First-principles data

Calculations on Li2TaVO6 [R3] (on the lattice of Li2TaNbO6) with DFT-PBE (remark: without LO-TO splitting) yield an ω_max(Γ) of 861 cm⁻¹.
With DFT-PBE, we obtain for ordered Si1.5Ge0.5C [Cmc21, No. 36] an E_form of 0.15 eV atom⁻¹.
Calculations on InSc3O6 [Cm] with DFT-PBEsol yield a density of 4.699 g cm⁻³, a ⟨d_NN⟩ of 2.039 Å, a unit-cell parameter a of 11.89 Å, a lattice parameter b of 3.176 Å, a c-axis length of 6.769 Å and an angle β between the conventional lattice vectors a and c of 107.1 °.
Calculations on TiAl3 [C2/m] with DFT-PBE (remark: doubtful: it includes the strain energy of another functional's geometry) yield an E_form of -0.15 eV atom⁻¹. When TiAl3 (I4/mmm) is measured, the formation enthalpy is -34 kcal/mol.
Calculations on the cadmium zinc selenide Cd2ZnSe3 [I-4m2, No. 119] (+1% biaxial strain in the (001) plane) with PET-OMat-S (machine-learned potential) yield a cell volume per atom of 27.9 A^3/atom.
With DFT (LDA), we obtain for intermetallic SrCaCr2Bi4 [P4mm, No. 99] (remark: not the ground state; doubtful) a density of states within about 0.2 eV of the Fermi energy of 0.500 states/eV per atom.
With DFT-PBE, we obtain for ZnHgSeTe [P3m1] an E_form of -0.42 eV atom⁻¹.
With DFT-PBE, we obtain for Al3PAs2 [I-4m2] an E_form of -0.53 eV atom⁻¹.
Calculations on a sheet of W2MoS4Se2 (+1.5% biaxial strain in its plane) with DFT-PBEsol yield a ⟨d_NN⟩ of 2.431 Å, a thickness between the outermost atoms of 3.264 Å, a shortest W–neighbor distance in the first coordination shell of 2.401 Å and a distance from W to its farthest first-shell neighbor of 2.526 Å.
With vdW-DF-cx, we obtain for the iron niobium telluride FeNbTe3 [P21/m, No. 11] (spins ferromagnetic) a density of states within about 0.2 eV of the Fermi energy of 0.497 states/eV per atom, a spin polarization around the Fermi energy of 10.89 % and a largest atomic spin magnetic moment of 1.968 μB.
Calculations on Ti2N2O [Cmc21, No. 36] with DFT-PBE yield a calculated bandgap energy of 2.09 eV.
With DFT-PBE, we obtain for a sheet of CdI2 (remark: without LO-TO splitting) an ω_max(Γ) of 140 cm⁻¹.
With DFT-HSE06, we obtain for the lanthanum lead tin oxide La2PbSnO6 [R-3, No. 148] a calculated E_g^dir of 4.130 eV.
Calculations on the cesium lutetium sulfide CsLuS2 [P63/mmc, No. 194] with PET-OMAD-S+D3(BJ) (machine-learned potential) yield a cell volume per atom of 25.6 A^3/atom.
With DFT-PBE, we obtain for the rubidium calcium chromium arsenide RbCaCr4As4 [P4/mmm, No. 123] a magnetic moment of 0.99 μB per atom.
Calculations on a sheet of BiSb3Se3Te3 (+1.2% biaxial strain in its plane) with HSE06@PBE (remark: doubtful) yield a CBM depth below vacuum of 4.27 eV.
Calculations on a two-dimensional crystal of zirconium tin selenide ZrSnSe4 (-1.6% biaxial strain in its plane) with DFT-r2SCAN yield a work function φ of 5.87 eV.
Calculations on W4S3Se4Te [Cm, No. 8] (+0.8% uniaxial strain along [010]) with GFN1-xTB (tight binding) (remark: doubtful: it relaxed to a cell whose proportions differ from the given one's by over 8%) yield a calculated E_g^dir of 1.501 eV.
With MACE-MPA-0 (machine-learned potential), we obtain for ordered CdS0.5Se0.5 [R-3m, No. 166] a cell volume per atom of 22.3 A^3/atom.
With DFT-PBEsol, we obtain for a sheet of ZrSe2 (+1.2% uniaxial strain along a shortest lattice vector) a ⟨d_NN⟩ of 2.671 Å, a thickness between the outermost atoms of 3.141 Å, a shortest Zr–neighbor distance in the first coordination shell of 2.671 Å, a distance from Zr to its farthest first-shell neighbor of 2.681 Å and an in-plane transverse strain of -0.244 %.
Calculations on Cs2Al2SO3 [R-3m, No. 166] (+0.75% biaxial strain in the (0001) plane) with DFT-PBE yield a reciprocal of the direction-averaged inverse hole effective mass of 1.849 m₀, an E(ε) − E(0) of 1.309 meV atom⁻¹ and a mean in-plane stress (negative in compression) of 1.443 GPa.
Calculations on tetragonal rutile tin(IV) oxide with PBE0@PBE yield a calculated E_g^dir of 3.547 eV. Experiment gives it a band gap of 3.6 eV (bulk).
With DFT (LDA), we obtain for the strontium scandium titanium oxide SrSc2TiO6 [R32, No. 155] (remark: doubtful: it includes the strain energy of another functional's geometry) an E_form of -3.46 eV atom⁻¹.
Calculations on SiGa [Fm-3m, No. 225] with DFT-r2SCAN yield a cell volume per atom of 17.5 A^3/atom.